Crystal  System  Functional  Remark  Result
monoclinic hafnium dioxide  C_O, charge +1, spin 1/2, on the O site with 3 Hf at a mean 2.08 Å, about C1 symmetry, nucleus: O with 4 Hf at 2.12 to 2.24 Å, 2.68 Å from the atom with the most spin  r2SCAN on HSE06 geometries  -  quadrupole coupling eQVzz/h of ¹⁷O -0.83 MHz; net spin on the atom (in its Voronoi cell) 0.014 electrons
alpha-quartz silicon dioxide  Ge_Si–Ge_Si, charge -1, spin 1/2, about C1 symmetry, nucleus: O with 2 Ge at 1.72 to 1.92 Å, 1.92 Å from the atom with the most spin  PBEsol on HSE06 geometries  this charge is never the stable one; the sign means little, as η is near 1  quadrupole coupling eQVzz/h of ¹⁷O 5.88 MHz